DFT results

Crystal, Symmetry, Case, Method, Instantaneous local moment √⟨m_z²⟩ from DMFT for the frontier bands [μB]
CuO2, Pbca, "bands: r2scan, kelvin: 600", r²SCAN+DMFT on the frontier bands at 600 K, 0.99